Calculated properties

added La atom in a-Ga2O3, q = +3 e, averaged over the simulation cells | r2SCAN (remark: a learned potential made the glass) | Q_Bader(La) at the saddle point of the migration path 2.19 e | transition-state total magnetic moment for migration 0 μB | shortest interatomic distance to La at the migration transition state 2.25 Å | host strain energy at the saddle point of the hop 7.48 eV
α-cristobalite SiO2(101) terminated by 4.9 non-geminal single silanol groups per nm², reaction O-MoCl2(OH)2* + H2O → O-MoCl(OH)3* + HCl (co-reactant's ligand exchange; following O-H* + MoCl5 → O-MoCl4* + HCl and then O-MoCl4* + H2O → O-MoCl3(OH)* + HCl and then O-MoCl3(OH)* + H2O → O-MoCl2(OH)2* + HCl; the grafted Mo is bonded to one O of the surface), 1.63 nm² surface cell | RPBE//r2SCAN+rVV10 (remark: not checked against measurements; other bonds change too) | E_rxn (separated products vs. separated reactants) 0.10 eV | product-complex energy relative to the separated reactants (products adsorbed, not yet desorbed) 0.11 eV | energy of desorption of the gaseous product -0.01 eV
two-atom system of uncharged Si and Zr in free space, collision: head-on, energy: CM frame, electronic state: lowest found | scalar-relativistic Hartree-Fock (remark: not checked against measurements) | minimum internuclear distance at a collision energy of 1000 eV 0.518 Å | minimum internuclear distance at a collision energy of 3000 eV 0.3434 Å
two-atom system of uncharged Ti and Sn in free space, collision: head-on, energy: CM frame, electronic state: lowest found | scalar-relativistic MP2 (remark: not checked against measurements) | minimum internuclear distance at a collision energy of 1000 eV 0.607 Å | minimum internuclear distance at a collision energy of 3000 eV 0.4205 Å
two-atom system of uncharged Be and Y in free space, collision: head-on, energy: CM frame, electronic state: lowest found | scalar-relativistic Hartree-Fock (remark: not checked against measurements) | minimum internuclear distance at a collision energy of 1 eV 2.061 Å | minimum internuclear distance at a collision energy of 3 eV 1.789 Å | minimum internuclear distance at a collision energy of 10 eV 1.385 Å | minimum internuclear distance at a collision energy of 30 eV 1.078 Å | minimum internuclear distance at a collision energy of 100 eV 0.787 Å | minimum internuclear distance at a collision energy of 300 eV 0.545 Å
amorphous InGaZnO4 (cooled at 3 K/ps), In atom (bonded to 5 O; 3.21 Å from the defect) at interstitial H (charge -1; as H on metal; nearest metals In at 1.9 Å, Zn at 1.9 Å, Zn at 2.5 Å, In at 3.2 Å and In at 3.3 Å) | r2SCAN (remark: such values missed their lab check, which had only other elements; a learned potential made the glass; usually not the lowest form at this charge; includes a lasting rearrangement of the glass) | ¹¹⁵In C_Q 350 MHz | quadrupolar asymmetry parameter ηQ 0.79
amorphous SiBCN with 8% H (modelled as Si28B24N54C8H10), reaction B-C + H2O → B-OH + H-C of one molecule with one B-C bond, at one 1.61 Å bond picked as typical, with the attacked B bonded to 2 N and 1 C, and the leaving C to 1 B and 3 Si at angles of 102°, 110° and 132° to the bond | r2SCAN on r2SCAN+rVV10 geometries (remark: the same calculation in r2SCAN+rVV10 missed its lab check on reaction energies; the glass is a bond-switching model; this glass's gap and easiest reactions may be those of defects) | reaction energy ΔE referenced to the isolated molecule and the bare glass, negative if favorable -0.85 eV
short-circuited W(110)/Hf0.5Zr0.5O2(001)/W(110) capacitor with a polar Pca2_1 film, 8 cation planes thick, ordered alloy, bcc W strained to fit the film, abrupt single-domain model, polarization counted from cubic fluorite, with 1/2 H added for each outermost cation at its top interface, polarized toward the top interface, at the interface that the polarization points away from | r2SCAN+rVV10 (remark: not checked against measurements) | number of contacts per unit area between film Hf and electrode W atoms 15.1 per nm² | shortest Hf(film)–W(electrode) distance 2.95 Å | average contact length d_avg from hafnium in the film to tungsten in the electrode 3.52 Å
clean (111) face of In2O3 in the bixbyite structure, etch step CHF3(g) → CHF2 (on 1 O) + F (on 2 In) (CHF3 breaking its C-F bond), 1.78 nm² surface cell | r2SCAN+rVV10 | change in the slab's outward dipole per simulation cell from the unreacted surface to the products before desorption -0.09 e Å
surface reaction CCH2CHCCCH2CHC(ads) + O(ads) → CCHCH2CCCHCHC(ads) + OH(ads) on Ir(111) | r2SCAN+rVV10//rev-vdW-DF2 (remark: not checked against measurements) | reaction energy with each species adsorbed separately 0.09 eV
oxidative addition reaction RhH(CO)3 + SiH2Cl2 → RhH(SiH2Cl)Cl(CO)3 in the gas phase | ωB97M-V//ωB97X-D3(BJ) | Eckart κ(T) for the highest transition state at T = 100 °C 1 | Eckart κ(T) for the highest transition state at T = 200 °C 1 | Eckart κ(T) for the highest transition state at T = 300 °C 1 | Eckart κ(T) for the highest transition state at T = 400 °C 1
N2 adsorbed on bare monoclinic HfO2(-111), coverage 0.76 per nm², intact | RPBE-D3//r2SCAN+rVV10 | adsorption energy, negative when adsorption is favourable -0.23 eV
amorphous In-Ga-Zn oxide (In:Ga:Zn = 2:1:3), O atom (neighbours Zn at 2.02 Å (which has 4 O), In at 2.21 Å (5 O), In at 2.21 Å (4 O), In at 2.23 Å (6 O); 3.27 Å from the defect) at an O vacancy (charge +1; the missing O was bonded to 2 In and 2 Zn; nearest metals Zn at 2.0 Å, In at 2.0 Å, In at 2.4 Å, Zn at 2.8 Å and In at 3.4 Å) | HSE06 on r2SCAN geometries (remark: not checked against measurements; a learned potential made the glass; it may ionize in a larger cell; this form is never the stable one in HSE06) | ¹⁷O a_iso -110 MHz | smallest-magnitude principal value of the ¹⁷O hyperfine tensor -99.0 MHz | ¹⁷O HFC tensor principal value of intermediate magnitude -99.0 MHz | ¹⁷O hyperfine tensor eigenvalue of greatest magnitude -132 MHz
hydroxylated monoclinic ZrO2(-111), with 4.5 bridging OH per nm², reaction O-H* + MoCp2H2 → O-MoH2(C5H5)* + CpH (MoCp2H2 = bis(cyclopentadienyl)dihydridomolybdenum), 1.33 nm² cell, gas at 10 Pa | transition-state theory on HSE06-D3(BJ)//r2SCAN+rVV10 (remark: r2SCAN+rVV10 missed its lab check on sticking probabilities; includes a rearrangement of the surface) | log10(net TOF / s⁻¹) at 150 °C, without competing reactions -5.0 | log10(net TOF / s⁻¹) at 250 °C, without competing reactions -3.9 | log10(net TOF / s⁻¹) at 350 °C, without competing reactions -3.4 | log10(net TOF / s⁻¹) at 450 °C, without competing reactions -3.0
uncovered GaN (10-10) crystal face, etch step CF4(g) → CF3 (on 1 Ga and 1 N) + F (on 1 Ga) (CF4 breaking its C-F bond), 0.99 nm² surface cell | HSE06-D3(BJ)//r2SCAN+rVV10 (remark: not checked against measurements) | activation energy Ea with respect to the adsorbed reactant state 2.05 eV | saddle-point energy relative to the separated-reactant asymptote 1.82 eV | backward barrier 4.48 eV | Ea,overall (largest value of later-state energy minus earlier-state energy) 2.05 eV
amorphous oxide of In and Ga in the atomic ratio 1:1, O atom (bonded to 2 In and 2 Ga; 2.73 Å from the defect) at an O vacancy (charge +2; the missing O was bonded to 1 In and 2 Ga; nearest metals Ga at 2.3 Å, Ga at 2.3 Å, Ga at 2.6 Å, Ga at 2.8 Å and In at 3.1 Å) | r2SCAN (remark: not checked against measurements; a learned potential made the glass; without the cell's charged background, about 0.2 eV higher per unit of positive charge; with the core hole its sign may differ) | initial-state O 1s binding energy relative to the average for oxygen in the defect-free film 0.33 eV | O 1s BE shift (initial state only, same atom, defective minus pristine) 0.22 eV